- alpha-AuTi, Ge-on-Au substitution (GeAu), 1/16 substitution: HSE06 density of electronic states g(E) within roughly 0.4 eV on either side of the Fermi level 0.358 states/eV per atom
- YbPt3 (Pm-3m), (111) surface, 7.0 Å film: PET-OMat-S (machine-learned potential) surface energy 1.48 J/m2
- GaIn2AsSb2 (I-4m2), neutral Sb vacancy (VSb), 30-atom supercell, referenced to the pure elements: PET-OMAD-S (machine-learned potential) E_form 1.99 eV
- Zn3Ir2Ti3 (P-62m), neutral antisite Ir on the Ti sublattice (IrTi), 24-atom supercell, referenced to the pure elements: PBEsol E_form 1.02 eV
- Re2SSe2Te (P-1), Cr substituting for Re (next to 3 Re, 1 S, 3 Se and 2 Te), 1 in 12: r²SCAN+D3(BJ) calculated largest Eg near the Fermi energy 0.322 eV, calculated HOMO-LUMO gap 0.322 eV
- Nb2CaO6 (010) (C2/m), thickness t = 3.8 Å: HSE06 ionization energy 8.24 eV
- Al2Ru3Ti (110) (P4/mmm), thickness t = 8.5 Å: LDA (remark: doubtful: it includes the strain energy of another functional's geometry) surface energy 2.87 J/m2
- CaTa26C27 (Fm-3m): r²SCAN density of electronic states g(E) within roughly 0.4 eV on either side of the Fermi level 0.280 states/eV per atom